Computed values

| Crystal | Space group | Case | lab value | Functional | Result |
|---|---|---|---|---|---|
| beryllium difluoride | #137 | - | BeF2 (amorphous, glass): density = 1.982 g/cm³ | r2SCAN0 | calculated minimum vertical gap between the valence and conduction bands 11.85 eV; crystallographic density D<sub>x</sub> 2.73 g/cm³; energy relative to the most stable decomposition products 64 meV atom⁻¹ |
| Au<sub>2</sub>MoO<sub>4</sub>(CO<sub>2</sub>) | #120 | - | - | r2SCAN+rVV10 | calculated minimum vertical gap between the valence and conduction bands 2.20 eV |
| cuprite-type aurous oxide | - | no spin | - | r2SCAN | calculated minimum vertical gap between the valence and conduction bands 0.27 eV |
| CuBeO<sub>2</sub> | #115 | - | - | r2SCAN+U | calculated minimum vertical gap between the valence and conduction bands 1.49 eV |
| barium titanium borate | #167 | - | - | HSE06 | calculated minimum vertical gap between the valence and conduction bands 4.22 eV |
| BiMoSbSe5 | P1 | - | - | r2SCAN+rVV10 | calculated minimum vertical gap between the valence and conduction bands 0.52 eV |
| MgMnScO<sub>4</sub> | #160 | - | - | r2SCAN+U | calculated minimum vertical gap between the valence and conduction bands 1.30 eV |
| LuZrO<sub>3</sub>F | #166 | - | - | r2SCAN | calculated minimum vertical gap between the valence and conduction bands 4.76 eV |
| GaAl<sub>2</sub>MoTe<sub>6</sub> | #1 | - | - | r2SCAN+rVV10 | calculated minimum vertical gap between the valence and conduction bands 0.72 eV |
| Ni<sub>2</sub>WO<sub>4</sub>(O<sub>2</sub>) | #60 | - | - | r2SCAN+U | calculated minimum vertical gap between the valence and conduction bands 3.02 eV |
| Mn<sub>2</sub>AlO<sub>5</sub>(OH) | #31 | - | - | HSE06 | calculated minimum vertical gap between the valence and conduction bands 2.57 eV |
| MgVO<sub>2</sub> | #12 | - | - | r2SCANh | calculated minimum vertical gap between the valence and conduction bands 3.13 eV; crystallographic density D<sub>x</sub> 4.65 g/cm³ |